Computed values

[ωB97M-V/SMD//B3LYP-D4] Ge–H bond cleavage by F⁻ in the germanium cluster model Ge(GeH₃)₂F–H in aqueous solution, 1 M etchant, 3 more waters treated explicitly, associative channel (remark: this method missed its lab check; no saddle was found, so a constrained structure stands in for it): electronic energy of the Ge–F bond-forming first transition state with respect to the separated reactants = -29.4 kJ/mol
[r²SCAN] TiN (Fm-3m), Ru migration by the interstitial mechanism (remark: not checked against measurements): migration energy for three-dimensional diffusion = 0.67 eV, formation energy of the highest transition state for Ru migration, referenced to bulk Ru = 10.27 eV